Calculations on a fluorine interstitial defect next to a fluorine interstitial defect (F_i–F_i) in hexagonal GaN (charge -1, spin 1/2, about Cs symmetry, nucleus: Ga with 4 N at 1.96 to 1.97 Å, 2.46 Å from the atom with the most spin) with r2SCAN on HSE06 geometries (remark: the isotropic part lacks core polarization; in a test radical the isotropic part was over 25% off the all-electron value) yield a ⁶⁹Ga isotropic hyperfine coupling of -88.7 MHz and an anisotropic part (A∥ − a_iso)/2 of the ⁶⁹Ga hyperfine interaction of 2.25 MHz.